We ran r2SCAN+rVV10 on the reaction Si-O + HF → Si-F + H-O of one molecule with one Si-O bond in B/P co-doped amorphous silica (3 B and 2 P per 14 Si, Si₂₈B₆P₄O₇₅ supercell) (at one 1.61 Å bond picked as typical, with the attacked Si bonded to 4 O, and the leaving O to 2 Si at an angle of 137° to the bond, in the product) (remark: the glass is a bond-switching model) and found that its distance from the attacked Si to the leaving O is 3.33 Å, its distance from the attacked Si to the molecule's F is 1.58 Å, its distance from the molecule's F to the transferred H is 3.50 Å and its distance from the leaving O to the transferred H is 0.97 Å.

We ran scalar-relativistic LDA on an isolated pair of neutral Sr and Sn atoms (lowest electronic state found, spin-unrestricted) (remark: unlike r2SCAN's) and found that its net number of unpaired spins (0.7 Å apart) is 0.00.

When a freestanding (111)-oriented HfO₂ thin film 5 cation layers thick, cut from the ferroelectric orthorhombic Pca2_1 phase (polar axis c, with 1 × (OH⁻ added on the positive face and H⁺ added on the negative face) per 45 Å² cell) is calculated with one-shot HSE06 on r2SCAN+rVV10 orbitals and geometries (remark: not checked against measurements; sensitive to the arrangement of H; the k-mesh can miss a band edge), the ionisation energy (polarization's positive face) is 7.28 eV, the ionisation energy (polarization's negative face) is 6.79 eV, the electron affinity (polarization's positive face) is 1.58 eV, the electron affinity (polarization's negative face) is 1.10 eV and the calculated band gap (counting any surface states) is 5.69 eV.

When MoO₂F₂* dissociation to MoOF₂* + O* on H/Mo(110) with 10.7 H atoms/nm² (1.12 nm² cell) is calculated with rev-vdW-DF2 (remark: this method missed its lab check on clean surfaces' barriers; the clean surface was searched harder than the layer; only an estimate, as no saddle converged), the energy of the transition state less that on the clean surface, both relative to the gas is 0.68 eV.

When the reaction B-N + H2 → B-H + H-N of one molecule with one B-N bond in sp²-bonded amorphous BN (at one 1.44 Å bond picked as typical, with the attacked B bonded to 3 N, and the leaving N to 3 B at angles of 110° and 119° to the bond, with the molecule beside it, before it reacts) is calculated with r2SCAN+rVV10 (remark: the glass is a bond-switching model), the distance from the attacked B to the leaving N is 1.44 Å, the distance from the attacked B to the molecule's attacking H is 4.53 Å, the distance from the molecule's attacking H to the transferred H is 0.75 Å and the distance from the leaving N to the transferred H is 4.82 Å.

We ran hybrid DFT (HSE06) on diffusion of interstitial phosphorus in zinc-blende AlAs (path: the lowest for long-range travel, charge -1) (remark: not checked against measurements) and found that its lowest principal value of the saddle's elastic dipole less the ground state's orientation average (positive if it expands the crystal) is -6.6 eV, its middle principal value of the saddle's elastic dipole less the ground state's orientation average (positive if it expands the crystal) is -1.3 eV and its highest principal value of the saddle's elastic dipole less the ground state's orientation average (positive if it expands the crystal) is 9.0 eV.

We ran ωB97X-D3(BJ) on gaseous BMeI2 (name: diiodo(methyl)borane) and found that its Hirshfeld charge on the B atom is 0.09 e, its Hirshfeld charge on the methyl ligand is -0.04 e and its Hirshfeld charge on each I atom is -0.03 e.

We ran optB88-vdW//r2SCAN+rVV10 on the reaction SiMe3Cl → SiC3H9* + Cl* (SiMe3Cl = chlorotrimethylsilane) on a-Al₂O₃ with an OH site density of 7.2 sites/nm² (1.11 nm² cell) (remark: not checked against measurements; one patch of a glass that a learned potential made; the slab has a lower form) and found that its reaction energy (from the separated reactants to the adsorbed products) is -0.98 eV.

When the gas-phase reaction Pt(MeCp)(CH3)3 → Pt(MeCp)(CH3) + C2H6 is calculated with transition-state theory on r2SCAN-D4//PBE0-D3(BJ) with Lindemann falloff (remark: the same calculation in ωB97M-V missed its lab check on main-group rates), the log10 of the rate constant in s⁻¹ (300 °C, in 100 Pa of N2) is -5.1.

We ran DFT (PBEsol) on Al₀.₈₃Sc₀.₁₇N:Y (16.7 cat%), layered hexagonal structure with the layers fixed flat (stress-free, one quasi-random Al32Sc8Y8N48 cell) (remark: not checked against measurements) and found that its lattice constant a is 3.479 Å and its lattice constant c is 4.399 Å.

We ran r2SCAN+rVV10 on the reaction O-H* + ZnMe2 → O-ZnMe* + CH4 (first ligand exchange) on hexagonal wurtzite ZnO(0001) surface hydroxylated with 5.6 bridge-bonded OH per nm² (1.08 nm² cell) (remark: the polar slab has an unscreened field; the saddle covers only a later part of the step) and found that its H-C distance at the transition state (a bond that the reaction forms) is 1.40 Å, its Zn-O distance at the transition state (a bond that the reaction forms) is 1.89 Å, its O-H distance at the transition state (a bond that the reaction breaks) is 1.25 Å, its Zn-C distance at the transition state (a bond that the reaction breaks) is 3.70 Å and its lower bound on the transition state's imaginary frequency is 1161 cm-1.

We ran PBEsol + dilute-defect thermodynamics with r2SCAN vibrations on interstitial Al in Zr3Al (Pm-3m) (in an open site, not as a dumbbell, lowest such form found) (remark: not checked against measurements) and found that its log10 of the equilibrium concentration per lattice site at 400 °C (stoichiometric crystal) is -26.4, its log10 of the equilibrium concentration per lattice site at 400 °C (0.2 at.% excess Al) is -24.1 and its log10 of the equilibrium concentration per lattice site at 400 °C (0.2 at.% excess Zr) is -28.7.

When P42/nmc-phase HfO₂ whose cation sites are 3.12% Ba and whose O sites are 1.56% vacant, the vacancies compensating the dopant (clamped to the polar phase's (111) plane at +3% biaxial strain, in its own lowest orientation, one quasi-random Hf31BaO63 cell) is calculated with DFT (PBEsol) (remark: not checked against measurements; the tetragonal cell is distorted, and is tetragonal only on average), the calculated band gap (counting any defect levels) is 4.10 eV.

We ran DFT (r2SCAN) on an O atom (bonded to 2 In and 2 Ga at 1.90 to 2.33 Å) in non-crystalline In–Ga–Zn oxide with [In]:[Ga]:[Zn] = 2:2:1 (defect-free, quenched sample 1) (remark: such values missed their lab check; a learned potential made the glass) and found that its quadrupole coupling C_Q of ¹⁷O is -1.82 MHz and its field-gradient asymmetry η is 0.43.

When a Si atom (bonded to 3 C and Cl) of intact adsorbed SiMe3Cl on bare monoclinic ZrO2(-111) (coverage 0.75 per nm²) is calculated with r2SCAN on r2SCAN+rVV10 geometries (remark: at best metastable, as a reacted form is lower), the Bader charge of Si (ground state) is 2.79 e, the Bader charge of Si (with the core hole, counting its charge) is 1.85 e and the adsorbate's gain of Bader electrons with the core hole (which overstates the charge transfer) is 0.12.

When an O atom (bonded to 2 In, 1 Ga and 1 Zn; 3.68 Å from the defect) at an O vacancy holding one H (charge -1; as H on metal; the missing O was bonded to 2 Ga and 1 Zn; nearest metals Zn at 1.5 Å, Ga at 1.7 Å, Ga at 2.1 Å, In at 3.3 Å and In at 3.8 Å) in low-density amorphous InGaZnO₄ (5.24 g/cm³) is calculated with LAK on r2SCAN geometries (remark: such values missed their lab check; a learned potential made the glass; metals trap two of the electrons, and in HSE06 such forms are almost never as stable as charge +1), the quadrupole coupling C_Q of ¹⁷O is -2.05 MHz.

We ran rev-vdW-DF2 on star-C4 adsorbed on Ni/Si-terminated NiSi(111) (star-C4: three bare carbon atoms around a fourth) (remark: the surface itself rearranges) and found that its net Bader charge on the adsorbate is -3.94 e, its work function change on adsorption (one adsorbate per 1.16 nm²) is -0.01 eV and its highest harmonic wavenumber of the adsorbate is 1173 cm-1.

When the etch step (*O)GeF3 + HCl(g) → *OH + GeClF3(g) (HCl breaking the last Ge-O back bond; once the site has reacted with 2 HF; Ge in place of the reacting Si atom; the site also has a dative bond to *OH) on α-cristobalite SiO₂(101) surface with 4.9 single silanols/nm² (1.63 nm² cell) is calculated with r2SCAN+rVV10 (remark: not checked against measurements; a better way to the gas may need less), the desorption energy of the gaseous product is 0.53 eV.

When the transition state for the gas-phase ligand-exchange reaction RhF₆ + AlCl₃ → RhClF₅ + AlCl₂F (quartet path, step 2 of 2) is calculated with ωB97X-D3(BJ), the Al-F distance (bond that the reaction forms) is 1.72 Å and the Al-F Mayer bond order (bond that the reaction forms) is 0.80.

We ran r2SCAN+rVV10 on the band of the umbrella of CH3 bonded to C (one mode per cell) at the reacting site after the step N-H* + Si(nPr)Cl3 → N-Si(nPr)Cl2* + HCl on β-Si3N4(0001) with 6.0 NH2 and 6.0 NH per nm² (1.5 nm² cell) (remark: such values missed their lab check in r2SCAN+rVV10; the product may have lower forms) and found that its harmonic wavenumber is 1387 cm-1.

We ran DFT (r2SCAN) on an In atom (bonded to 6 O; 3.92 Å from the defect) at an O vacancy holding one H (charge -1; as H on metal; the missing O was bonded to 3 In and 1 Zn; nearest metals In at 2.0 Å, In at 2.1 Å, Zn at 2.3 Å, In at 2.5 Å and Zn at 3.3 Å) in amorphous In-Ga-Zn oxide (In:Ga:Zn = 2:1:1) (remark: such values missed their lab check, which had only other elements; a learned potential made the glass; it may ionize in a larger cell; metals trap two of the electrons, and in HSE06 such forms are almost never as stable as charge +1; includes a lasting rearrangement of the glass) and found that its quadrupole coupling C_Q of ¹¹⁵In is -259 MHz and its field-gradient asymmetry η is 0.67.

When In-doped wurtzite GaN with In on 50% of cation sites (stress-free, one quasi-random Ga24In24N48 cell) is calculated with DFT-LDA (remark: the same calculation in r2SCAN+rVV10 missed its lab check), the optical permittivity perpendicular to c is 7.23 and the optical permittivity along c is 7.43.

When [Zn(C₅H₇O₂)(H₂O)₄]⁺(aq) = [Zn(C₅H₇O₂)(OH)(H₂O)₃](aq) + H⁺(aq) (ligand, in any protonation state: acetylacetonate) is calculated with ωB97M-V/C-PCM//B3LYP-D4 with no outer waters and a literature proton hydration energy (remark: the same calculation in ωB97M-V/SMD missed its lab check), the pKa at 25 °C is 10.1.

When a cluster of 2 W atoms on a single layer of 1T-SnS₂ (lowest form found, including any reaction with the surface) is calculated with r2SCAN+rVV10 (remark: this method missed its lab check; it reacts with the surface, and a lower structure may well be missing), the binding energy per atom against isolated adatoms (positive if bound) is 0.56 eV, the energy per atom relative to the bulk metal is 1.38 eV and the binding energy per atom against free atoms (positive if bound) is 6.98 eV.

We ran optB88-vdW//r2SCAN+rVV10 on the reaction aniline → NHPh* + H* (by N-H scission) on clean tungsten (110) surface (1.13 nm² cell) (remark: r2SCAN+rVV10 missed its lab check on barriers) and found that its activation barrier (from the adsorbed state) is 0.91 eV and its transition-state energy (relative to the separated reactants) is -2.00 eV.

We ran ωB97M-V//ωB97X-D3(BJ) on electron-impact ion-pair formation from gas-phase TiH₂Cl₂ giving rearranged TiH₂Cl⁺ and Cl⁻ (remark: not checked against measurements; unsure, as CCSD(T) disagrees) and found that its thermochemical threshold energy at 0 K is 8.04 eV.

When rutile TiO₂ ((110) film clamped to the lattice of RhO2, space group Cmm2, the ideal rutile cell's axes a ≤ b) is calculated with r2SCAN+rVV10 (remark: not checked against measurements; the cell is polar, so this may be a frozen ferroelectric's response; undoped rutile TiO2 comes out much too soft), the ionic polarization from formal charges is 26.0 μC/cm².

When HCO(a) → CH(a) + O(a) on the Si-terminated (101̄2) face of NbSi₂ is calculated with rev-vdW-DF2 (remark: not checked against measurements; the surface itself rearranges), the reaction energy (each species adsorbed separately) is -1.84 eV.

We ran r2SCAN+rVV10 on the fcc Cu(111) / one sheet of graphene / hcp Ru(0001) junction (listed from the bottom up, matched at 16:16:13 surface cells, strained by up to 1.8%, each crystal's close-packed rows turned from the last one's by 0° then 14°, taking the sheet's zigzag rows) (remark: the same calculation in r2SCAN missed its lab check; an idealized interface) and found that its work of adhesion (between the lower Cu and the graphene) is 0.69 J/m² and its work of adhesion (between the graphene and the upper Ru) is 1.07 J/m².

When N_{O}–v_{O} in monoclinic ordered Hf₀.₅Zr₀.₅O₂ (No. 7) (polar orthorhombic phase, Hf and Zr in alternate (001) planes, charge 0, spin 1/2, on the O site with 1 Hf and 2 Zr at a mean 2.11 Å and the O site with 2 Hf and 2 Zr at a mean 2.19 Å, about C1 symmetry, nucleus: O with 2 Hf at 2.04 to 2.13 Å and 1 Zr at 2.16 Å, 3.19 Å from the atom with the most spin) is calculated with r2SCAN on HSE06 geometries (remark: in a test radical the isotropic part was over 25% off the all-electron value), the isotropic ¹⁷O hyperfine coupling a is -14.5 MHz and the axial ¹⁷O hyperfine coupling b (A∥ = a + 2b) is -4.15 MHz.

We ran r2SCAN-D4//ωB97X-D3(BJ) on the gas-phase dissociative ionization e⁻ + nPrNH2 → NH2CH2CH2⁺ (rearranged) + CH3 + 2 e⁻ (parent molecule: propylamine) and found that its thermochemical threshold energy at 0 K is 8.76 eV.

When an O atom (bonded to 2 In and 1 Ga; 3.30 Å from the defect) at an O vacancy (charge +2; the missing O was bonded to 2 In and 1 Ga; nearest metals In at 2.5 Å, In at 2.6 Å, Ga at 2.9 Å, Ga at 3.1 Å and In at 3.5 Å) in amorphous In-Ga oxide (In:Ga = 3:1) is calculated with HSE06 on r2SCAN geometries (remark: such values missed their lab check; a learned potential made the glass), the quadrupole coupling C_Q of ¹⁷O is 3.78 MHz.